Calculated properties

| Crystal | Space group | System | Method | Result | experiment |
|---|---|---|---|---|---|
| Mg₃ZnO₄ | Pmmm | +1.2% biaxial strain parallel to (001) | r2SCANh | theoretical bandgap 4.6 eV | - |
| CaMg₂Sb₂ | P3̄m1 | - | PBEsol | maximum phonon frequency at Γ (simulation cell) 244.0 cm⁻¹ | - |
| AlP | P42/mnm | +3% uniaxial strain along [001] | PET-OMAD-S (machine-learned potential) | direction-averaged lattice contribution to the thermal conductivity at 300 K 38.18 W m-1 K-1; κph(300 K) perpendicular to the c axis 32.24 W m-1 K-1; phonon thermal conductivity along the c-axis at 300 K 50.07 W m-1 K-1; κl,avg (300 K, no isotope scattering) 38.18 W m-1 K-1 | unstrained AlP (F-43m): thermal conductivity = 0.9 W/(cm K) (300 K); unstrained AlP (zincblende, F-43m): thermal conductivity = 90 W/(m K) (298 K), thermal conductivity = 0.9 W/(cm K) |
| La₂CrMoO₈ | C2 | - | PBEsol | cell volume per atom 13 Å^3/atom | - |
| CrRu₂ | I4/mmm | - | PBEsol | formation energy from the elements 0.1 eV per atom | - |
| Co₂GaGe | Fm3̄m | - | optB88-vdW | DOS near EF (about ±0.2 eV) 0.418 states/eV per atom; average Fermi velocity 4.610 10⁵ m/s; spin polarisation near the Fermi level 27.33 %; largest atomic spin magnetic moment 0.637 Bohr magnetons | - |
| Zr₂IrPtCu₂Al₂ | P4̄m2 | - | r²SCAN | formation energy from the elements -0.8 eV per atom | - |
| FrScSe₂ | R3̄m | constrained to the FrLuSe₂ lattice | HISS | theoretical bandgap 2.7 eV | - |